First-principles data

HSE06 on r2SCAN geometries run on In-Ga-Zn oxide (amorphous, 1:2:1 metal atomic ratio), O atom (bonded to 1 In, 1 Ga and 1 Zn; 3.28 Å from the defect) at an O vacancy holding one H (charge -1; as H on metal; the missing O was bonded to 1 In, 2 Ga and 1 Zn; nearest metals Ga at 1.8 Å, In at 2.0 Å, In at 2.2 Å, Zn at 2.5 Å and In at 3.2 Å) (remark: such values missed their lab check; a learned potential made the glass; the structure isn't a minimum in HSE06; metals trap two of the electrons, and in HSE06 such forms are almost never as stable as charge +1) finished: ¹⁷O quadrupolar coupling constant C_Q = 5.18 MHz